## triclinic CoFLiO₄P (P1̄, #2)
r2SCAN+U results
volume: 10.7 Å3/atom

## tetragonal Cu₂MgSe₄Ti (P4̄2m, #111), temperature: 300
Boltzmann equation in PET-MAD, on a structure that the potential relaxed and DFT didn't results
average lattice thermal conductivity at room temperature from the Boltzmann transport equation with a machine-learned potential: 5.36 W/m·K
largest principal value of the lattice thermal conductivity tensor at room temperature (machine learning interatomic potential, phonon BTE): 5.52 W/m·K
lattice thermal conductivity along the least conductive direction at room temperature (BTE, machine-learned potential): 5.03 W/m·K
ratio of largest to smallest principal lattice thermal conductivity at room temperature from the phonon Boltzmann equation with a machine-learnt potential: 1.10
Tr(κL)/3 of the isotope-pure crystal at room temperature from the phonon Boltzmann equation with an ML interatomic potential: 5.46 W/m·K
mean frequency-normalised phonon linewidth at room temperature from MLIP-based Boltzmann transport: 1.78 %

## monoclinic HOSc (P2₁/c, #14), temperature: 300, mass of: H, mass: 19.0
Boltzmann equation in the hybrid HSE06, with H's mass set to 19 results
coherence fraction κC/κL at room temperature (HSE06 phonon BTE, one element's mass changed): 5.12 %
four-phonon scattering fraction for heat-carrying phonons at room temperature (BTE, HSE06, one element's mass changed): 8.1 %
MFP above which phonons carry half of the heat at room temperature (HSE06 Boltzmann transport, mass of one element altered): 10.8 nm
a-axis lattice thermal conductivity at room temperature (BTE, HSE06, atomic mass of one element modified): 6.68 W/m·K
κL along b at room temperature (BTE, HSE06, one element's mass modified): 8.70 W/m·K
c-axis lattice thermal conductivity κl at room temperature from Boltzmann transport with the HSE06 hybrid functional and a modified mass for one element: 10.78 W/m·K

## orthorhombic Al₂MgS₄ (Imma, #74)
PBEsol results
elastic shear modulus: 43 GPa
Young's modulus E: 110 GPa

## tetragonal Mg₂Si₂Y(111) surface (P4/mmm, #123)
r2SCAN results
work function: 3.84 eV

## tetragonal Ag₂CdSnTe₄ (I4̄, #82), temperature: 300
r2SCAN results
r2SCAN Boltzmann-transport lattice thermal conductivity κl along the best-conducting direction at room temperature: 1.39 W/m·K
isotope-pure κph at room temperature, averaged over directions (BTE, r2SCAN): 1.36 W/m·K
4ph scattering rate Γ_4ph normalised by the total rate for heat-carrying modes at room temperature (BTE with r2SCAN force constants): 30.5 %
κ-weighted median phonon MFP (r2SCAN, BTE, 300 K): 77.9 nm
BTE-calculated LTC along the a axis at room temperature using r2SCAN: 1.33 W/m·K
κph(300 K) parallel to b from the Peierls–Boltzmann equation at the r²SCAN level: 1.33 W/m·K

## orthorhombic IrPS (Pmn2₁, #31)
r2SCAN, harmonic results
lowest zone-center optical phonon frequency from r2SCAN (imaginary modes shown as negative): 133 cm-1
r2SCAN frequency of the highest-lying Γ phonon before the LO-TO correction: 503 cm-1
lowest cell-doubling phonon frequency (r2SCAN, negative if imaginary): 90 cm-1
largest imaginary phonon frequency (r2SCAN, given as negative, 0 if none): 0 cm-1
highest r2SCAN phonon frequency: 516 cm-1
mean phonon wavenumber at the r²SCAN level: 303 cm-1

## La2B8O15 (P2/c)
r2SCAN results
volume: 8.7 Å3/atom